Computed values

1. monoclinic zirconium oxide, nickel substitutional on zirconium (NiZr), charge 0, spin 1, about C1 symmetry, nucleus: O with 1 Ni at 2.18 Å and 2 Zr at 2.25 to 2.28 Å, 2.18 Å from the atom with the most spin: PBEsol on HSE06 geometries (remark: a lower, rearranged state exists; not a gapped ground state in this method) isotropic hyperfine parameter a for ¹⁷O -35.5 MHz, ¹⁷O dipolar hyperfine coupling T (A∥ = a_iso + 2T) -39.1 MHz, oxygen-17 quadrupole coupling constant (QCC) -8.24 MHz, Voronoi spin population of the atom 0.742 electrons
2. m-hafnium dioxide, oxygen–niobium defect pair (O_i–Nb_Hf), charge -2, spin 1/2, about C1 symmetry, nucleus: O with 2 Hf at 2.07 to 2.16 Å, 1 Nb at 2.08 Å and 2 O at 2.31 to 2.37 Å, part of the defect, 2.08 Å from the atom with the most spin: DD-PBE0 on HSE06 geometries isotropic hyperfine parameter a for ¹⁷O -1.44 MHz, ¹⁷O dipolar hyperfine coupling T (A∥ = a_iso + 2T) -5.16 MHz, oxygen-17 quadrupole coupling constant (QCC) 2.17 MHz, Voronoi spin population of the atom 0.031 electrons
3. ordered Hf0.5Zr0.5O2 (Pc), iron substitutional on hafnium (FeHf), polar orthorhombic phase, Hf and Zr in alternate (001) planes, charge +1, spin 5/2, about C1 symmetry, nucleus: O with 2 Hf at 2.02 to 2.21 Å and 1 Zr at 2.16 Å, 4.0 Å from the atom with the most spin: PBEsol on HSE06 geometries (remark: a lower, rearranged state exists; not a gapped ground state in this method) isotropic hyperfine parameter a for ¹⁷O -2.12 MHz, ¹⁷O dipolar hyperfine coupling T (A∥ = a_iso + 2T) -4.12 MHz, oxygen-17 quadrupole coupling constant (QCC) 1.84 MHz, Voronoi spin population of the atom 0.128 electrons
4. α-aluminium oxide (R-3c), vacancy–gallium defect pair (VO–GaAl), charge +1, spin 1/2, about C1 symmetry, nucleus: O with 3 Al at 1.85 to 1.98 Å and 1 Ga at 2.03 Å, 2.03 Å from the atom with the most spin: r2SCAN on HSE06 geometries (remark: this charge is never the stable one; in a test radical the isotropic part was over 25% off the all-electron value) isotropic hyperfine parameter a for ¹⁷O -24.9 MHz, ¹⁷O dipolar hyperfine coupling T (A∥ = a_iso + 2T) -8.13 MHz